First-principles data

r2SCAN+rVV10 predicts that hexagonal Mg2SbBr in P-6m2, hexagonal has a theoretical smallest direct gap of 0.612 eV.
HSE06@PBE gives cubic ordered CdS0.75Se0.25 in P-43m, cubic a theoretical smallest direct gap of 1.689 eV.